Fe2CoAl [Immm]
functional: r2SCAN meta-GGA
G-modulus: 93.9 GPa
Young's modulus (Y): 235 GPa
Poisson's ratio ν: 0.25
ρ$_{calc}$: 6.92 g cm⁻³
bulk modulus of elasticity: 157 GPa
elastic anisotropy (universal index): 1.5

orthorhombic Ta$_{2}$PdPt [Cmmm, no. 65]
functional: r2SCAN meta-GGA
G-modulus: 102 GPa
Young's modulus (Y): 269 GPa
Poisson's ratio ν: 0.32
ρ$_{calc}$: 17.1 g cm⁻³
bulk modulus of elasticity: 245 GPa
elastic anisotropy (universal index): 2.0

hexagonal AlTi$_{2}$V$_{2}$N$_{3}$ [P6$_{3}$/mmc, no. 194]
functional: r2SCAN meta-GGA
G-modulus: 153 GPa
Young's modulus (Y): 370 GPa
Poisson's ratio ν: 0.21
ρ$_{calc}$: 5.14 g cm⁻³
bulk modulus of elasticity: 211 GPa
elastic anisotropy (universal index): 0.01

Sr2ZnGe2Si [P63/mmc]
functional: r2SCAN meta-GGA
G-modulus: 38.2 GPa
Young's modulus (Y): 92.6 GPa
Poisson's ratio ν: 0.21
ρ$_{calc}$: 4.68 g cm⁻³
bulk modulus of elasticity: 52.2 GPa
elastic anisotropy (universal index): 0.21

tetragonal V$_{5}$WMo$_{4}$ [P4/mmm, no. 123]
functional: r2SCAN meta-GGA
G-modulus: 65.1 GPa
Young's modulus (Y): 179 GPa
Poisson's ratio ν: 0.38
ρ$_{calc}$: 9.54 g cm⁻³
bulk modulus of elasticity: 242 GPa
elastic anisotropy (universal index): 1.4

monoclinic Sn$_{5}$S$_{6}$ [C2/m, no. 12]
functional: r²SCAN+rVV10
G-modulus: 20.9 GPa
Young's modulus (Y): 53.9 GPa
Poisson's ratio ν: 0.29
ρ$_{calc}$: 4.88 g cm⁻³
bulk modulus of elasticity: 40.7 GPa
elastic anisotropy (universal index): 2.5

Ir4Ga3Al [P4/mmm]
functional: r2SCAN meta-GGA
G-modulus: 77.4 GPa
Young's modulus (Y): 210 GPa
Poisson's ratio ν: 0.36
ρ$_{calc}$: 15.2 g cm⁻³
bulk modulus of elasticity: 248 GPa
elastic anisotropy (universal index): 0.18

tetragonal FePd$_{6}$Cu [P4/mmm, no. 123]
functional: r2SCAN meta-GGA
G-modulus: 58.1 GPa
Young's modulus (Y): 157 GPa
Poisson's ratio ν: 0.35
ρ$_{calc}$: 11 g cm⁻³
bulk modulus of elasticity: 181 GPa
elastic anisotropy (universal index): 1.4

cubic Sc$_{4}$Rh$_{7}$Ge$_{6}$ [Im$\bar{3}$m, no. 229]
functional: r2SCAN meta-GGA
G-modulus: 93.0 GPa
Young's modulus (Y): 235 GPa
Poisson's ratio ν: 0.26
ρ$_{calc}$: 8.28 g cm⁻³
bulk modulus of elasticity: 166 GPa
elastic anisotropy (universal index): 0.01
observed: density = 8.269 g/cm³ (U4Re7Si6 type, 293 K)

Sc6Ge2SbSe3 [C2/m]
functional: r2SCAN meta-GGA
G-modulus: 51.2 GPa
Young's modulus (Y): 126 GPa
Poisson's ratio ν: 0.23
ρ$_{calc}$: 4.95 g cm⁻³
bulk modulus of elasticity: 78.3 GPa
elastic anisotropy (universal index): 0.32

rhombohedral Mg$_{2}$Zr$_{2}$Pd$_{3}$ [R3m, no. 160]
functional: r2SCAN meta-GGA
G-modulus: 43.9 GPa
Young's modulus (Y): 116 GPa
Poisson's ratio ν: 0.32
ρ$_{calc}$: 6.88 g cm⁻³
bulk modulus of elasticity: 110 GPa
elastic anisotropy (universal index): 0.00

orthorhombic MnPt$_{3}$ [Cmmm, no. 65]
functional: r2SCAN meta-GGA
G-modulus: 81.3 GPa
Young's modulus (Y): 218 GPa
Poisson's ratio ν: 0.34
ρ$_{calc}$: 17.7 g cm⁻³
bulk modulus of elasticity: 226 GPa
elastic anisotropy (universal index): 0.44

rhombohedral Sr$_{3}$Ca$_{3}$TiS$_{8}$ [R$\bar{3}$m, no. 166]
functional: r²SCAN+rVV10
G-modulus: 35.3 GPa
Young's modulus (Y): 87.1 GPa
Poisson's ratio ν: 0.23
ρ$_{calc}$: 3.00 g cm⁻³
bulk modulus of elasticity: 54.7 GPa
elastic anisotropy (universal index): 0.38

orthorhombic MgRh$_{6}$Al$_{5}$ [Immm, no. 71]
functional: r2SCAN meta-GGA
G-modulus: 118 GPa
Young's modulus (Y): 296 GPa
Poisson's ratio ν: 0.25
ρ$_{calc}$: 8.04 g cm⁻³
bulk modulus of elasticity: 200 GPa
elastic anisotropy (universal index): 0.00

monoclinic Al$_{3}$CrO$_{6}$ [Pc, no. 7]
functional: r²SCAN+U
G-modulus: 151 GPa
Young's modulus (Y): 378 GPa
Poisson's ratio ν: 0.25
ρ$_{calc}$: 4.31 g cm⁻³
bulk modulus of elasticity: 250 GPa
elastic anisotropy (universal index): 0.05

orthorhombic MoNiPt [Imm2, no. 44]
functional: r2SCAN meta-GGA
G-modulus: 119 GPa
Young's modulus (Y): 312 GPa
Poisson's ratio ν: 0.31
ρ$_{calc}$: 14.2 g cm⁻³
bulk modulus of elasticity: 277 GPa
elastic anisotropy (universal index): 0.86